Simulation summary

PET-OMat-S (machine-learned potential) gives U₄ReOsAl₆ in #164 (+1.5% [0001] uniaxial strain) an elastic strain energy of 2.033 meV per atom and a uniaxial stress (tension positive) of 2.455 GPa.
r²SCAN gives Bi₂YInO₆ in #7 (-1.2% equibiaxial strain in (001)) an elastic strain energy of 2.611 meV per atom and a mean in-plane normal stress in the tension-positive convention of -2.211 GPa.
PBEsol predicts that Fe₂Pd₃Pt₂Ni in #38 (ε = -4.5% along [010], all other strain components zero) (remark: doubtful) has an elastic strain energy of 38.43 meV per atom.
PBEsol predicts that AuAg₄CuSn₄ in #6 (-1% equibiaxial strain in (001)) has an elastic strain energy of 0.813 meV per atom and a mean in-plane normal stress in the tension-positive convention of -0.456 GPa.
r²SCAN+D3(BJ) gives Nb₅Te₂ in #139 (+2% equibiaxial strain in (001), other strain components zero) (remark: doubtful) an elastic strain energy of 12.70 meV per atom.
PET-MAD-S 1.6 (machine-learned potential) gives LaY₅Bi₆ in #12 (-0.8% [100] uniaxial strain) an elastic strain energy of 0.286 meV per atom and a uniaxial stress (tension positive) of -0.356 GPa.
PET-OMat-S (machine-learned potential) gives Cd5S3Se2 in Immm (+2.25% shear strain between [001] and [100]) an elastic strain energy of 1.222 meV per atom and a shear stress σs of 0.780 GPa.
PET-MAD-S 1.6 (machine-learned potential) predicts that SnGe₃Pb₆ in #119 (+3% equibiaxial strain in (001), other strain components zero) has an elastic strain energy of 16.65 meV per atom and a mean in-plane normal stress in the tension-positive convention of 2.354 GPa.
rigid-ion Morse (force field) predicts that LiNbO3-type MgTiO3 in R3c (-2% biaxial strain in the (0001) plane) has an elastic strain energy of 10.35 meV per atom and a mean in-plane normal stress in the tension-positive convention of -8.228 GPa.
r²SCAN predicts that Ba2CdS3 in Pnma (+3.6% shear strain between [100] and [001]) has an elastic strain energy of 2.912 meV per atom and a shear stress σs of 0.905 GPa.
HSE06 predicts that Y₂Pt₂In in #127 (+3% equibiaxial strain in (001), other strain components zero) has an elastic strain energy of 27.39 meV per atom and a mean in-plane normal stress in the tension-positive convention of 6.190 GPa.
r²SCAN gives CuInSnTeSe3 in P1 (+2.4% uniaxial strain along [010], other dimensions held) an elastic strain energy of 2.147 meV per atom and a uniaxial stress (tension positive) of 1.098 GPa.
CHGNet 0.3.0 (machine-learned potential) predicts that calcium iridate in #182 (+1% equibiaxial strain in (0001)) has an elastic strain energy of 0.802 meV per atom and a mean in-plane normal stress in the tension-positive convention of 0.958 GPa.
r²SCAN+D3(BJ) predicts that Hf₂ZrSn₂Se₁₀ in #164 (+2% equibiaxial strain in (0001), other strain components zero) has an elastic strain energy of 8.775 meV per atom and a mean in-plane normal stress in the tension-positive convention of 2.690 GPa.
PBEsol predicts that PdPbI6 in R-3m (+0.75% biaxial strain in the (0001) plane) has an elastic strain energy of 0.299 meV per atom and a mean in-plane normal stress in the tension-positive convention of 0.149 GPa.
PET-OMAD-S (machine-learned potential) predicts that Y₇Ir₂Te₂ in #44 (+1.5% equibiaxial strain in (010)) has an elastic strain energy of 3.575 meV per atom and a mean in-plane normal stress in the tension-positive convention of 1.427 GPa.
MACE-MPA-0 (machine-learned potential) gives Rb₂CuNiCl₆ in #164 (-1% equibiaxial strain in (0001)) an elastic strain energy of 0.693 meV per atom and a mean in-plane normal stress in the tension-positive convention of -0.431 GPa.
MACE-MPA-0 (machine-learned potential) gives Sn₃PtS₇Te in #160 (ε = +3% along [0001], all other strain components zero) an elastic strain energy of 6.088 meV per atom and a uniaxial stress (tension positive) of 2.574 GPa.
PET-MAD-S 1.6 (machine-learned potential) gives BaCF in C2/m (+1.5% shear strain between [100] and [010]) an elastic strain energy of 0.441 meV per atom and a shear stress σs of 0.404 GPa.
MACE-MPA-0 (machine-learned potential) gives CuAu₅In₂ in #25 (+2% equibiaxial strain in (010)) an elastic strain energy of 2.875 meV per atom and a mean in-plane normal stress in the tension-positive convention of 1.240 GPa.
MACE-MPA-0 (machine-learned potential) gives IrB in Cmcm (-1.5% biaxial strain in the (010) plane) an elastic strain energy of 6.879 meV per atom and a mean in-plane normal stress in the tension-positive convention of -6.471 GPa.
SevenNet-l3i5 (machine-learned potential) predicts that Co₂RuNi₂Al₅ in #99 (-1.5% [001] uniaxial strain) has an elastic strain energy of 1.172 meV per atom and a uniaxial stress (tension positive) of -2.070 GPa.
PBEsol predicts that bcc silver (+2.4% [001] uniaxial strain) (remark: doubtful) has an elastic strain energy of -3.491 meV per atom.
LDA gives PtPd₂Au in #123 (+2% equibiaxial strain in (001)) (remark: doubtful) an elastic strain energy of 5.469 meV per atom.